Calculated properties

Fe2BeBr8 in P1
functional: r2SCAN+U+rVV10
hole effective mass along a direction 24° from [10−1]: 3.3 m₀
hole effective mass along a direction 8° from [111]: 6.6 m₀
hole effective mass along a direction 17° from [1−11]: 11 m₀

CoY6Br10 in P-1
functional: r2SCAN+rVV10
hole effective mass along a direction 10° from [01−1]: 2.2 m₀
hole effective mass along a direction 11° from [1−1−1]: 3.3 m₀
hole effective mass along a direction 18° from [111]: 7.1 m₀

AuFe2RbCl8 in P-1
functional: r2SCAN+U+rVV10
hole effective mass along a direction 25° from [1−11]: 2.3 m₀
hole effective mass along a direction 12° from [11−1]: 6.4 m₀
hole effective mass along a direction 19° from [011]: 23 m₀

PbSCl in C2/m
functional: r2SCAN+rVV10
hole effective mass at 2° from the a* axis: 0.42 m₀
m*h,b: 1.2 m₀
valence-band hole effective mass at an angle of 2° to c: 1.4 m₀

FeFrTe2 in Immm
functional: r2SCAN+rVV10
m*h,b: 0.55 m₀
hole effective mass along a: 0.64 m₀
effective hole mass along the crystallographic c axis: 2.9 m₀

Cr2BiAgO8 in P-3m1
functional: DFT (r2SCAN)
ab-plane hole mass: 29 m₀
effective hole mass along the crystallographic c axis: 7.0 m₀

MgCl2·10H2O in C2/m
functional: r2SCAN+rVV10
m*h,b: 2.1 m₀

ZnYKCl6 in P-31c
functional: r2SCAN+rVV10
ab-plane hole mass: 6.7 m₀
effective hole mass along the crystallographic c axis: 49 m₀